DFT results

ordered Si0.5Sn0.5 [P63mc, no. 186], +2% uniaxial strain along [1-100] | DFT-PBE | average volume per atom 28.2 Å³/atom
CHfNZr [P3m1, no. 156] | DFT-PBE | average volume per atom 12.4 Å³/atom
IrMo2 [Fm-3m, no. 225] | DFT-PBE | average volume per atom 18.2 Å³/atom
GaO8ScTa2 [Imm2, no. 44], at 10 GPa | DFT-PBE | average volume per atom 11.2 Å³/atom